Within r2SCAN meta-GGA, hexagonal Ni₁₂Zr₂P₇ [P6̄, no. 174] is found to have a total magnetic moment per atom of 0.00 μ_B/atom. Within DFT (PBEsol), hexagonal WTiP₂ [P6₃/mmc, no. 194] is found to have a total magnetic moment per atom of 0.00 μ_B/atom. cubic zinc dicyanide [P4̄3m, no. 215] was studied in r2SCAN meta-GGA, where its total magnetic moment per atom equals 0.00 μ_B/atom. Within r2SCAN meta-GGA, hexagonal lanthanum sulfobromide (LaSBr) [P6̄2m, no. 189] is found to have a total magnetic moment per atom of 0.00 μ_B/atom. Within r2SCAN meta-GGA, tetragonal Zn₂CsAsTe [I4mm, no. 107] is found to have a total magnetic moment per atom of 0.00 μ_B/atom. Within DFT (PBEsol), Na2Pt3Se [R-3m] is found to have a total magnetic moment per atom of 0.00 μ_B/atom. NaWO2N [P4mm] was studied in r2SCAN meta-GGA, where its total magnetic moment per atom equals 0.00 μ_B/atom. Within r2SCAN meta-GGA, sulvanite Cu3NbS4 [P-43m] is found to have a total magnetic moment per atom of 0.00 μ_B/atom.